DFT results

At the rev-vdW-DF2 with HSE06 band edges level, the Au_Ga defect in zinc-blende GaAs (F-43m) (with the pure elements as reservoirs) (remark: not checked against measurements) shows a formation energy with Fermi level in mid gap of 1.94 eV and a most stable charge with Fermi level in mid gap of -1 e.

At the transition-state theory on rev-vdW-DF2//r2SCAN+rVV10 level, tetrakis(dimethylamido)hafnium adsorbed on a full inhibitor layer of butanethiol (bound by BuSH → C4H9S* + ½ H2; 5.7 per nm²) on clean (0001) facet of Ru (1.57 nm² cell, gas at 10 Pa) (remark: not checked against measurements; with estimated vibrations) shows a log10 of the equilibrium fractional coverage by the intact molecule, ignoring reactions (250 °C) of -11.4.

According to DFT-r2SCAN, an O atom (neighbours Ga at 1.81 Å (which has 4 O), In at 2.11 Å (5 O), In at 2.24 Å (6 O)) in amorphous InGaZnO_x (In/Ga/Zn molar ratio 1/3/2) (defect-free, quenched sample 4) (remark: not checked against measurements; a learned potential made the glass) has an initial-state O 1s binding-energy shift (relative to its element's mean in the defect-free film) of -0.42 eV.

According to r2SCAN-D4//ωB97X-D3(BJ), the gas-phase abstraction Ir(EtCp)(cod) + H → Ir(cyclo[C(CHCH3)CHCHCHCH])(cod) + H2 (cod: 1,5-cyclooctadiene) (remark: the same calculation in ωB97M-V missed its lab check on transition metals' reaction enthalpies) has a reaction enthalpy at 298 K of -81.2 kJ/mol.

At the r2SCAN+rVV10 level, the etch step (*N)3Si(NH2) + HF(g) → (*N)3SiF + NH3(g) (HF replacing NH2) on amorphous Si3N4 with 4.3 NH2 and 4.3 NH per nm² (at the Si that starts bonded to N at 1.72, N at 1.75, N at 1.77 and N at 1.77 Å, whose 1.72 Å bond breaks, 1.16 nm² cell) (remark: this method missed its lab check on barriers; its edge-sharing tetrahedra may be unusually reactive; one patch of a glass that a learned potential made; one site of one small amorphous model; the surface is metastable, as it has a lower form) shows an activation barrier (from the adsorbed state) of 1.02 eV, a transition-state energy (relative to the separated reactants) of 0.01 eV and a reverse barrier (from the adsorbed products) of 1.46 eV.

According to LAK ΔSCF on r2SCAN geometries, an In atom (neighbours O at 2.11, 2.12, 2.22, 2.35 and 2.37 Å; H at 1.94 Å; nearest metal In at 3.29 Å; 1.94 Å from the defect) at an O vacancy holding one H (charge +1; as H on metal; the missing O was bonded to 3 In; nearest metals In at 1.9 Å, In at 2.2 Å, In at 2.8 Å, In at 3.3 Å and In at 3.6 Å) in amorphous InGaZnO_x (In/Ga/Zn molar ratio 10/1/1) (remark: not checked against measurements; a learned potential made the glass; without the cell's charged background, about 0.2 eV higher per unit of positive charge) has a core-level In 3d binding-energy shift (relative to its element's mean in the defect-free film) of 0.25 eV.

At the LDA on r2SCAN+rVV10 geometries level, an unsupported (001) nanosheet comprising 2 cationic layers of orthorhombic Pca21-ZrO2 (polar axis c, with 2 H2O taken up on each face per 27 Å² cell, faces named by its polarization as cut) (remark: the same calculation in r2SCAN+rVV10 missed its lab check; the film left that phase as it relaxed, and what it became depends on the search; rough, as the bare film leaves this phase) shows an energy change from the bare film (per H2O taken up, negative if favorable) of -1.767 eV.

According to LAK on r2SCAN geometries, an O atom (bonded to 3 In at 2.07 to 2.11 Å) in amorphous InGaZnO_x (In/Ga/Zn molar ratio 2/2/1) (defect-free, quenched sample 6) (remark: such values missed their lab check; a learned potential made the glass) has a quadrupole coupling C_Q of ¹⁷O of 4.69 MHz.

At the DD-r2SCAN level, the Os_C defect in cubic diamond (C) (net spin 0 μB at charge 0 and 1 μB at charge -1) (remark: from an extrapolated curve; such barriers missed their lab check, and real ones can be far lower) shows a classical capture barrier from the configuration-coordinate curves (electron capture at charge 0) of 0.01 eV.

According to DFT-r2SCAN, an O atom (neighbours Zn at 1.90 Å (which has 3 O), Zn at 1.92 Å (3 O), Zn at 1.97 Å (4 O), Zn at 2.08 Å (4 O); 2.61 Å from the defect) at an O vacancy (charge +2; the missing O was bonded to 1 Ga and 3 Zn; nearest metals Zn at 2.3 Å, Zn at 2.4 Å, Ga at 2.7 Å, Zn at 2.7 Å and Zn at 3.2 Å) in amorphous Ga-Zn-O with Ga:Zn = 1:5 (remark: not checked against measurements; a learned potential made the glass; without the cell's charged background, about 0.2 eV higher per unit of positive charge; with the core hole its sign may differ) has an initial-state O 1s binding-energy shift (relative to its element's mean in the defect-free film) of 1.43 eV and an initial-state O 1s binding-energy shift (relative to the same atom without the defect) of 0.87 eV.

According to DFT-r2SCAN, InAs (F-43m) with Sn replacing 1.56% of the In atoms (2.8×10²⁰ cm⁻³) (periodic array of neutral dopants, at the undoped r2SCAN+rVV10 lattice, site symmetry -43m) (remark: not checked against measurements) has a mean nearest-neighbor distance of Sn of 2.640 Å, a displacement of Sn from the lattice site of 0.00 Å and a mean nearest-neighbor distance of the replaced atom in the undoped host of 2.634 Å.

At the LAK on r2SCAN geometries level, aluminum-doped 4H-SiC (P6_3mc) containing 1.3×10²¹ cm⁻³ of substitutional Al_C (2.78% of that sublattice) (periodic array of neutral dopants, site beside 4 Si (quasi-cubic), at the undoped r2SCAN lattice, site symmetry 3m, no spin-orbit coupling) (remark: not checked against measurements; another form is close in energy, and other methods may prefer it) shows a magnetic moment per dopant of 1 μB, a magnetic moment on Al of 0.15 μB and a magnetic moment on Al's neighbors of 0.21 μB.

At the DFT-r2SCAN level, substitutional Te on the Si site at the (4,4) quadruple Shockley stacking fault on the (0001) plane in SiC (P63mc) (4H polytype, Zhdanov numbers counted towards the Si face, charge 0) shows a Bader charge of Te (on the site nearest the fault plane) of 1.22 e, a distance from Te to its nearest atom (on the site nearest the fault plane) of 2.09 Å, a Bader charge of Te (far from the fault) of 1.24 e, a distance from Te to its nearest atom (far from the fault) of 2.115 Å and a relaxation volume (far from the fault) of 11.2 Å³.

At the HSE06 ΔSCF on r2SCAN geometries level, an O atom (neighbours Zn at 1.96 Å (which has 4 O), Zn at 2.02 Å (4 O), In at 2.26 Å (5 O), In at 2.27 Å (6 O); 2.52 Å from the defect) at an O vacancy (charge +2; the missing O was bonded to 2 In and 1 Zn; nearest metals In at 2.1 Å, Zn at 2.2 Å, In at 2.3 Å, Zn at 2.9 Å and In at 2.9 Å) in amorphous In-Zn-O with In:Zn = 1:1 (remark: not checked against measurements; a learned potential made the glass; without the cell's charged background, about 0.2 eV higher per unit of positive charge) shows a core-level O 1s binding-energy shift (relative to its element's mean in the defect-free film) of 0.35 eV.

According to DFT-r2SCAN, an In atom (with a share of the trapped electrons; neighbours O at 2.14, 2.20, 2.26, 2.26 and 2.40 Å; nearest metal Zn at 2.85 Å; 2.25 Å from the defect) at an O vacancy (charge 0; the missing O was bonded to 2 In, 1 Ga and 1 Zn; nearest metals Zn at 1.4 Å, In at 2.3 Å, In at 2.4 Å, Ga at 2.4 Å and Zn at 3.5 Å) in amorphous In-Ga-Zn oxide (In:Ga:Zn = 2:1:1) (remark: not checked against measurements; a learned potential made the glass; it may ionize in a larger cell; with the core hole its sign may differ) has an initial-state In 1s binding-energy shift (relative to its element's mean in the defect-free film) of -0.10 eV and an initial-state In 1s binding-energy shift (relative to the same atom without the defect) of 0.10 eV.

At the DFT-r2SCAN level, Hf0.5Zr0.5O2:Mg (Pca2₁, 3.12% cation-site substitution, 1.56% of O sites vacant for charge balance) ((111) film at +2% biaxial strain, one quasi-random Zr16Hf15MgO63 cell, uniform polarization reversal through the tetragonal structure) (remark: not checked against measurements) shows a switching barrier of 33.7 meV per formula unit, an energy of the reversed state relative to the start, with the dopants left in place of 5.5 meV per formula unit and a spontaneous polarization (half the charge switched along c) of 41.7 μC/cm².

At the r2SCAN with HSE06 band edges level, the Si_O defect in alpha-Al2O3 (R-3c) (remark: the host's gap may be too narrow) shows a transition level above valence band (+1/0) of 5.05 eV, a transition level below conduction band (+1/0) of 3.06 eV, a transition level above valence band (0/-1) of 5.62 eV, a transition level below conduction band (0/-1) of 2.49 eV, a transition level above valence band (-1/-2) of 6.78 eV and a transition level below conduction band (-1/-2) of 1.33 eV.

According to r2SCAN + Boltzmann transport with a constant relaxation time, Li3Pb (Fm-3m) (r2SCAN structure) (remark: this method missed its lab check on Hall coefficients for a constant mean free path) has an ordinary weak-field Hall coefficient at 295 K (negative if electron-like) of 2.31 ×10⁻¹⁰ m³/C.

At the PBEsol + a wind-force scattering model level, the exchange of a host Zr atom with a neighboring Zr vacancy in Al3Zr (Pm-3m) (4.09 Å jump with fractional vector 1, 0, 0) (remark: the same calculation in r2SCAN missed its lab check; may depend on the cell's size; another atom leaves its site on the way; its sign is often wrong in transition metals) shows an electron-wind coefficient K, the wind's effective charge times the resistivity (negative if pushed along the electron flow) (current along the jump) of -464 μΩ cm.

At the LAK on r2SCAN geometries level, an In atom (bonded to 5 O; 3.63 Å from the defect) at an O vacancy (charge +2; the missing O was bonded to 3 In; nearest metals In at 2.2 Å, In at 2.2 Å, In at 2.7 Å, In at 3.4 Å and In at 3.6 Å) in amorphous InGaZnO_x (In/Ga/Zn molar ratio 3/1/1) (remark: such values missed their lab check, which had only other elements; a learned potential made the glass; includes a lasting rearrangement of the glass) shows a quadrupole coupling C_Q of ¹¹⁵In of 289 MHz.

According to DFT-HSE06, interstitial H in amorphous InGaZnO4 of low density (5.53 g/cm³) (168-atom sample no. 5, Fermi level at the conduction band minimum, against ½H2) (remark: a learned potential made the glass; the activation energy is too high, to judge by measurements) has a lowest formation energy plus long-range migration barrier (charge +1) of 0.26 eV.

According to r2SCAN-D4//ωB97X-D3(BJ), the gas-phase electron-impact dissociative ionization GeH2(SiH3) + e⁻ → GeH2⁺ (weakly bound complex) + SiH3 + 2e⁻ (remark: not checked against measurements) has a thermochemical threshold energy at 0 K of 11.08 eV.

According to r2SCAN on r2SCAN+rVV10 geometries, the reaction In-O + H2O → In-OH + H-O of one molecule with one In-O bond in non-crystalline In2O3 (at one 2.23 Å bond picked as typical, with the attacked In bonded to 6 O, and the leaving O to 4 In at angles of 101°, 103° and 114° to the bond) (remark: barely checked against measurements; a learned potential made the glass; other bonds change too; probably about 0.2 eV too low, to judge by coupled cluster on molecules; the search is unsure in glasses with a metal; includes the molecule's move from another atom, where it may react more easily) has an activation barrier (from the molecule's lowest state beside the bond) of 1.32 eV.

At the PBE0-D3(BJ)//ωB97X-D3(BJ) level, the electron-attachment-induced cleavage of vapor-phase MoOCl(OH) into neutral MoCl(OH) and the atomic oxygen anion (remark: not checked against measurements) shows a thermochemical threshold energy at 0 K of 5.12 eV.

At the r2SCAN+rVV10 level, the removal of one surface atom as LaF3(g) on rearranged form of hydroxylated hexagonal La2O3(0001), with OH, after adsorbing 6.7 HF per nm² (1.20 nm² cell) (remark: not checked against measurements; a rebuilt layer, which a real surface needn't reach; an upper bound) shows a removal energy (at the easiest site found, with any ligands taken from the surface) of 6.04 eV.

At the DFT-r2SCAN level, t-phase (P42/nmc) Hf0.5Zr0.5O2 with La and Ga dopants on 6.25% and 6.25% of the cation sites and compensating vacancies on 3.12% of the O sublattice (stress-free, one quasi-random Hf14Zr14La2Ga2O62 cell) (remark: the same calculation in r2SCAN+rVV10 missed its lab check; the tetragonal cell is distorted, and is tetragonal only on average; the cell is held, and may deform if free) shows a mean static permittivity (at fixed strain) of 33.2, a lowest principal static permittivity (at fixed strain) of 25.5, a middle principal static permittivity (at fixed strain) of 32.4 and a highest principal static permittivity (at fixed strain) of 41.7.

At the HISS level, an O vacancy whose neighbors include 2 N in place of 2 O, near the interface of a-Al2O3 on a-InGaZnO4 (0.4 Å into the amorphous Al2O3 from interface 2) (remark: one site in one model; the defect moves or rebonds away from this site; includes a wider rearrangement of the stack; an unsure charge correction; the same calculation in HSE06 missed its lab check) shows a transition level above valence band of amorphous InGaZnO4 (+3/+2) of 3.11 eV and a transition level above valence band of amorphous InGaZnO4 (+2/0) of 3.41 eV.

According to DFT-r2SCAN, nitrogen vacancy (V_N) in the vicinity of the Si3N4/Si(001) interface (3.7 Å into the amorphous Si3N4 from interface 1, total charge +1, reaction: the N vacancy + H2 → 2 H on its cations) (remark: one path at one site in one model; not checked against measurements) has a reaction energy (final less initial state) of -0.80 eV.

At the r2SCAN+rVV10 level, a single Al adatom at a B-type step on Al(111) shows a distance to the nearest Al atom (at the step's foot) of 2.70 Å and a magnitude of its Hirshfeld spin moment (at the step's foot) of 0.00 μB.

At the transition-state theory on r2SCAN+rVV10 level, the reaction [CH3O3S]* + HfCl4 → Cl* + [CH3O3S]HfCl3* at a full inhibitor layer of methanesulfonic acid (bound by MeSO3H → CH3SO3* + ½ H2; 6.1 per nm²), less one molecule per cell, on clean (110) facet of W (1.48 nm² cell, gas at 10 Pa) (remark: not checked against measurements; an unconfirmed saddle; with estimated vibrations) shows a log10 of the prefactor of the reaction from the adsorbed state in s⁻¹ (250 °C) of 13.1 and a log10 of the rate constant of the reaction from the adsorbed state in s⁻¹ (250 °C) of 6.4.

At the ωB97M-V/SMD//B3LYP-D4 level, Si-N bond breaking by aqueous NH4⁺/HF2⁻ etchant in the Si nitride model cluster Si(NHSiH3)3-NH2 (3 further explicit waters, etchant at 1 mol/L, its parts already together, associative path) (remark: this method missed its lab check) shows a Gibbs energy of the reactant complex relative to the separated reactants (25 °C) of 0.9 kJ/mol, a Gibbs energy of the first transition state relative to the separated reactants (Si-F forms, 25 °C) of 31.2 kJ/mol, a Gibbs energy of the intermediate relative to the separated reactants (adduct, 25 °C) of -28.4 kJ/mol, a Gibbs energy of the second transition state relative to the separated reactants (Si-N breaks, 25 °C) of -12.0 kJ/mol and a Gibbs energy of the product complex relative to the separated reactants (25 °C) of -36.7 kJ/mol.

According to RPBE//rev-vdW-DF2, Al(CH3)F2 on Mo(110) (remark: the same calculation in rev-vdW-DF2 missed its lab check; some starts fell apart, so it may be short-lived) has an adsorption energy (negative if bound) of -1.07 eV and a formation energy (against Al(s), CH4(g), HF(g) and H2(g)) of -2.95 eV.